With rev-vdW-DF2, we obtain for migration of the O atom deeper into Pd at its (111) surface (initial state: most stable surface site, final state: most stable subsurface site down to 2.15 Å, moving atom: the most weakly adsorbed of 6 O per cell (10.1 nm⁻²), others remain adsorbed) (remark: not checked against measurements; the highest saddle may be that of a move along the surface; rough, as the saddle is mainly a motion of other atoms; the saddle leads to a state with another adatom moved) a zero-point correction to the barrier of -0.03 eV and a rate prefactor (300 °C) of 8.6e+12 s⁻¹.

Calculations on a surface Mg atom (bonded to 5 O, and to Cl of the adsorbate; level with the adsorbate-free surface's top heavy atom) beside the adsorbed product of the step Si2Cl6 → SiCl3* + SiCl3* (SiCl3 = trichlorosilyl) on pristine MgO(100) (surface concentration Γ = 0.71 nm⁻²) with r2SCAN+rVV10 (remark: the product may have lower forms) yield a shortest bond length Mg-O of 1.98 Å, a longest bond length Mg-O of 2.26 Å and a bond length Mg-Cl (to the adsorbate) of 2.68 Å.

Calculations on the protolytic elimination of HBr from TaBr3Cl2 + HCl to form TaBr2Cl3 in the gas phase with PW6B95-D3(BJ)//ωB97X-D3(BJ) (remark: the same calculation in ωB97M-V missed its lab check on activation energies) yield an activation enthalpy at 298 K (from separated reactants, singlet path) of 12.4 kJ/mol.

With ωB97M-V//ωB97X-D3(BJ), we obtain for the gas-phase dissociation Hf(NMe2)3(O2CH)⁺ → Hf(NMe2)3⁺ + O2CH (remark: not checked against measurements) a dissociation energy at 0 K of 4.32 eV.

With RPBE on r2SCAN geometries, we obtain for an extra Pt atom in amorphous W36Si14N50 (relaxed from the largest voids, mean over sites) (remark: not checked against measurements; a learned potential made the glass; the glass settled further at some sites) a solution energy (against bulk Pt) of 0.71 eV.

With RPBE//rev-vdW-DF2, we obtain for the dissociation of adsorbed SiHCl3 into adsorbed SiHCl2 and adsorbed Cl on the Si-terminated (011) surface of MnP-type RhSi (b < a < c setting) precovered with 10.1 F per nm² (1.58 nm² surface supercell) (remark: the layer has a lower arrangement that the search missed; the surface itself rearranges; counts from the reactant's rearranged layer; the top may be too high, as its layer is in a higher form than the reactant's; may include a further rebuilding of the surface; the clean surface's value is doubtful; it binds differently on the clean surface) an energy of the transition state less that on the clean surface, both relative to the gas of 2.82 eV.

Calculations on a C atom (in C8H23N4Zr; bonded to H and N, and to 3 W of the surface) of reacted Zr(NMe2)4 (split into C8H23N4Zr (on W) and H (on W)) on W(110) (clean surface) (surface concentration Γ = 0.88 nm⁻²) with RPBE ΔSCF on r2SCAN+rVV10 geometries (remark: not checked against measurements; other products may be lower) yield a core-level C 1s binding-energy shift (relative to C bonded to 3 H and N in gaseous Zr(NMe2)4, a mean over 8 such atoms, after adding the adsorbate-free surface's work function) of -1.78 eV.

With RPBE on rescaled PBEsol geometries, we obtain for atomic fluorine adsorbed on the (110) surface of cubic ruthenium aluminide (Pm-3m, #221) (non-reconstructed (5 4 -1) slab, steps ∥ [1-11], 10.9 Å terraces, 10.3 Å of step per F atom) (remark: the same calculation in r2SCAN+rVV10 missed its lab check) a binding energy to the step (from its best terrace site to its best step site, positive if it gathers at steps) of 0.67 eV, a change in the step energy per length (on moving the F from the terrace to the step) of -64 meV/Å, a log10 of the ratio of its best step site's occupancy to its best terrace site's (dilute Boltzmann estimate at 25 °C) of 11.3, a log10 of the ratio of its best step site's occupancy to its best terrace site's (dilute Boltzmann estimate at 200 °C) of 7.2 and a log10 of the ratio of its best step site's occupancy to its best terrace site's (dilute Boltzmann estimate at 400 °C) of 5.0.

With r2SCAN meta-GGA, we obtain for Mo_W substitutional defect at the coincidence-site interface of tetragonal-phase WSi2(110) and Ti-terminated TiN(111) (solute coverage 1 atom per 0.71 nm², 4:9 coincidence cell, 0.2° rotation, TiN strained 1.2% and 0.4%) (remark: not checked against measurements; an idealized interface, with no sites tried inside the TiN) a segregation energy from a substitutional site in bulk WSi2 (negative if bound) (most stable site) of -0.07 eV.

With CCSD(T)//ωB97X-D3(BJ), we obtain for the protolytic elimination of CH4 from Sn(CH3)4 + HCOOH to form Sn(HCOO)(CH3)3 in the gas phase a reaction enthalpy at 298 K of -93.9 kJ/mol.

With r2SCAN+rVV10, we obtain for a vacuum-separated ZrO2 (100) slab containing 6 cation planes and constructed from the antipolar orthorhombic structure (space group Pbca) (planes indexed in a 10.1 × 5.3 × 5.1 Å lattice, strained by -3% along both in-plane axes, bare surfaces) (remark: not checked against measurements; it may have no barrier to the lower form; only metastable) a mean bond length in cation layer 1 (counted from the face with the higher vacuum level) of 2.049 Å, a mean bond length in cation layer 2 (counted from the face with the higher vacuum level) of 2.094 Å, a mean bond length in cation layer 3 (counted from the face with the higher vacuum level) of 2.140 Å, a mean bond length in cation layer 4 (counted from the face with the higher vacuum level) of 2.130 Å, a mean bond length in cation layer 5 (counted from the face with the higher vacuum level) of 2.099 Å and a mean bond length in cation layer 6 (counted from the face with the higher vacuum level) of 2.065 Å.

With RPBE//r2SCAN+rVV10, we obtain for the reaction O-H* + AlMe2(OiPr) → O-AlMe(OiPr)* + CH4 (first ligand exchange) on hydroxylated monoclinic HfO2(-111), with 2.3 terminal OH, 2.3 bridging OH and 2.3 H2O per nm² (1.31 nm² cell) (remark: not checked against measurements; other bonds change too) an adsorption energy before reaction (negative if bound) of -0.45 eV.

Calculations on the polar o-phase of Hf0.5Zr0.5O2 (Pca2₁) (ε = -1% (biaxial), (011) film, Hf16Zr16O64 SQS supercell, uniform P reversal along the tetragonal-mediated path) with HSE06 on r2SCAN+rVV10 geometries (remark: not checked against measurements) yield a switching barrier of 57.0 meV per formula unit.

Calculations on a hydrogen interstitial defect (H_{i}) in cubic zinc telluride (charge -1, C2v symmetry, atom: the defect's H, with 2 Zn as neighbours) with r2SCAN meta-GGA yield an on-site force constant (stiffest axis, with all other atoms held) of 6.97 eV/Å², an on-site force constant (middle axis, with all other atoms held) of 4.62 eV/Å², an on-site force constant (softest axis, with all other atoms held) of 1.70 eV/Å² and a harmonic zero-point energy with H less that with D of 57 meV.

With a mean-field microkinetic model on r2SCAN+rVV10//rev-vdW-DF2 (worse than guessing on published processes), we obtain for thermal ALD of Ni on the (111) surface of Ni with alternating Ni(Me-amd)2 and H2O2 pulses, precursor first (doses: 10 Pa for 2 s then 100 Pa for 10 s, with 5 s purges, Me-amd: N,N'-dimethylacetamidinate) (remark: this model missed its lab check; the model has no sink for the precursor's carbon, so any that stays limits growth; self-limited growth) a net Ni growth per cycle (300 °C) of 2.7 atoms/nm² and a net Ni growth per cycle (400 °C) of 4.1 atoms/nm².

With DD-r2SCAN, we obtain for the aluminum vacancy (VAl) in theta-alumina (on Al bonded to 4 O at 1.77 Å on average, magnetization 2 μB per cell at charge -1 and 1 μB per cell at charge -2, not the lowest-energy form at charge -1) (remark: from an extrapolated curve; such barriers missed their lab check, and real ones can be far lower) a classical capture barrier from the configuration-coordinate curves (hole capture at charge -2) of 0.26 eV.

Calculations on W_3 cluster on Ru(0001) fully covered with H occupying the fcc hollow sites (lowest-energy configuration found, surface reaction allowed) with r2SCAN+rVV10 (remark: this method missed its lab check; it reacts with the surface, and a lower structure may well be missing) yield a binding energy per atom against isolated adatoms (positive if bound) of 1.32 eV.

With r2SCAN+rVV10, we obtain for the etch step Cl2(g) → Cl (on a further Ge) + Cl (on a further Ge), with the surface's Ge-Ge and Ge-Ge parted, and Ge-H formed (the first reaction of Cl2 near the Ge-Ge back bond of (*Ge)2GeCl2; once the site has reacted with 1 HCl) on H/Ge(111) at a coverage of one H on every top-layer Ge atom (1.25 nm² supercell) a change in the cell's outward dipole (at the transition state, from the surface before the step) of -0.64 e Å, a Hirshfeld charge of the reacting Ge atom (at the transition state) of 0.03 e and a change in the cell's outward dipole (with the products adsorbed, from the surface before the step) of -0.23 e Å.

With rev-vdW-DF2//r2SCAN+rVV10, we obtain for the ligand transfer F* + AlCl(CH3)2 → Cl* + AlF(CH3)2, which hands Cl to a top Ga atom (originally bonded to 3 F and 2 O) on fluorine-passivated β-Ga2O3(010) with 11.6 fluorine atoms per nm² (surface unit cell of 1.37 nm²) (remark: not checked against measurements; the surface is metastable, as it has a lower form) an energy of the most strongly bound state found (relative to the separated reactants) of -2.74 eV.

Calculations on an O vacancy near the interface of amorphous SiO2 on β-Ga2O3(-201) (3.0 Å into the β-Ga2O3 from interface 2, at a site bonded to 4 Ga) with HSE06 hybrid DFT (remark: one site in one model; includes a wider rearrangement of the stack; not converged with the cell's size; this method missed its lab check; includes rebonding) yield a mass-weighted displacement ΔQ between the charge states (+2/0) of 27.8 amu^½ Å.

Calculations on a Zn atom (bonded to 4 O; 3.84 Å from the defect) at an O vacancy holding one H (charge -1; as H on metal; the missing O was bonded to 1 In, 1 Ga and 2 Zn; nearest metals In at 2.0 Å, Zn at 2.0 Å, Zn at 2.1 Å, Ga at 2.2 Å and Zn at 3.4 Å) in a-In–Ga–Zn–O with cation ratio In:Ga:Zn = 1:1:2 with r2SCAN meta-GGA (remark: such values missed their lab check; a learned potential made the glass; metals trap two of the electrons, and in HSE06 such forms are almost never as stable as charge +1) yield a quadrupole coupling C_Q of ⁶⁷Zn of 24.7 MHz and a field-gradient asymmetry η of 0.58.

With rev-vdW-DF2, we obtain for the reaction 5 Ti(CH3CH(CH3)O)4(g) + 3/2 Si3H8(g) → Ti5Si3(s) + 20 CH3C(CH3)O(g) + 13 H2(g) + 3/2 SiH4(g) (remark: this method missed its lab check, putting depositions too far uphill) an electronic reaction energy of 29.08 eV, a reaction free energy with each gas at 1 bar (200 °C) of 5.40 eV, a reaction free energy with each gas at 1 bar (300 °C) of 1.22 eV and a reaction free energy with each gas at 1 bar (400 °C) of -2.94 eV.

With r2SCAN meta-GGA, we obtain for a complex of tungsten at the indium position and carbon at the oxygen position (WIn–CO) in bixbyite indium oxide (ground-state configuration in each charge state) (remark: not checked against measurements) a lowest principal value of the elastic dipole (positive if it expands the crystal) (charge +1, Fermi level at the valence band top) of -2.4 eV, a middle principal value of the elastic dipole (positive if it expands the crystal) (charge +1, Fermi level at the valence band top) of -1.5 eV and a highest principal value of the elastic dipole (positive if it expands the crystal) (charge +1, Fermi level at the valence band top) of 0.8 eV.

With GGA-PBEsol, we obtain for Mo substituting for Al at the Σ11 (113)[1-10] symmetric tilt grain boundary in L12 Al3Sc (0.9 solute atoms per nm²) (remark: not checked against measurements) a segregation energy from the same sort of site in bulk Al3Sc (negative if bound) (most stable site) of -0.08 eV.